DFT results

| crystal | system | theory | remark | nearest Cu neighbor distance of the Zr solute [Å] | nearest N neighbor distance of the Zr solute [Å] | nearest Al neighbor distance of the Zr solute [Å] | local magnetic moment of the Zr solute from Hirshfeld analysis [μ_B] | Voronoi cell volume of the Zr solute [Å^3] |
|---|---|---|---|---|---|---|---|---|
| Zr-segregated Cu(111)/wz-AlN(0001) coincidence interface, Al-terminated | most stable site, one solute atom per 0.72 nm², matched at 13:9 surface cells, rotated by 13.9°, AlN strained by -2.2% and -2.2% | r2SCAN | an idealized interface, with no sites tried inside the AlN | 2.61 | 2.79 | 2.89 | 0.00 | 14.0 |